According to r2SCAN+rVV10, one N2 molecule on free-standing graphene with a six-atom hole (one ring) whose 6 rim atoms are replaced by N (at the transition state for passing through) has a wavenumber of the guest's highest vibration in the harmonic approximation (sheet immobilised) of 2498 cm⁻¹, a harmonic vib. freq. of the guest (2nd highest, frozen host) of 194 cm⁻¹, an ω_harm of the guest (3rd highest mode, frozen sheet) of 192 cm⁻¹, a 4th highest harmonic frequency from the guest-only partial Hessian of 166 cm⁻¹ and a 5th highest harmonic frequency from the guest-only partial Hessian of 147 cm⁻¹. According to r2SCAN+rVV10, a single CH4 molecule on a free-standing nanoporous h-BN monolayer (one N and its three nearest neighbours removed, 6 pore-edge atoms substituted by O) (at the maximum of the minimum-energy path through the sheet) has a 13th highest harmonic frequency from the guest-only partial Hessian of 320 cm⁻¹, a 14th highest harmonic frequency from the guest-only partial Hessian of 140 cm⁻¹ and a magnitude of the imaginary frequency along the path for a fixed sheet of 186 cm⁻¹.